First-principles data

According to ωB97M-V/SMD//B3LYP-D4 with no outer waters, In(C<sub>2</sub>HO<sub>4</sub>)(H<sub>2</sub>O)<sub>5</sub>²⁺ (aq) (octahedral, singlet, ligand bound by 1 carboxyl O, protonated at carboxyl O; ligand, in any protonation state: oxalate) has an intrinsic atomic orbital charge on In of 1.72 e, an intrinsic atomic orbital charge on the oxalate ligand of -0.64 e, a mean intrinsic atomic orbital charge per water ligand of 0.18 e and an intrinsic atomic orbital charge on the most positive H of 0.449 e.